At the r²SCAN ΔSCF on r²SCAN+rVV10 geometries level, a C atom (bonded to H and 2 C; one of 2 alike) of intact adsorbed pyridine on clean hexagonal 4H-SiC(11-20) (at a coverage of 0.93/nm²) (remark: not checked against measurements) shows a C 1s core-level shift relative to C bonded to H and 2 C in gas-phase pyridine, averaged over 2 such atoms of -1.68 eV, an initial-state part of the C 1s shift (relative to C bonded to H and 2 C in gaseous pyridine, a mean over 2 such atoms) of 0.11 eV and a final-state (screening) part of the C 1s shift (relative to C bonded to H and 2 C in gaseous pyridine, a mean over 2 such atoms) of -1.79 eV.

According to r²SCAN ΔSCF on r²SCAN+rVV10 geometries, a C atom (in C3H9OSi; bonded to 3 H and Si; C-Si 1.86 Å; one of 2 alike) of reacted SiMe3(OH) (split into C3H9OSi (on Hf) and H (on O)) on clean (-111)-oriented monoclinic HfO2 surface (at a coverage of 0.76/nm²) (remark: not checked against measurements; other products may be lower) has a core-level C 1s binding-energy shift (relative to C bonded to 3 H and Si in gaseous SiMe3(OH)) of -0.94 eV, an initial-state part of the C 1s shift (relative to C bonded to 3 H and Si in gaseous SiMe3(OH)) of 0.06 eV and a final-state (screening) part of the C 1s shift (relative to C bonded to 3 H and Si in gaseous SiMe3(OH)) of -1.00 eV.